First-principles data

Crystal	Space group	Functional	Remark	Enthalpy of mixing ΔH_mix from the Fm-3m end members TiRu2Ge and TiRu2Sn [meV atom⁻¹]
ordered TiRu2Sn0.5Ge0.5	P4/mmm	SOGGA	doubtful: it includes the strain energy of another functional's geometry	14.47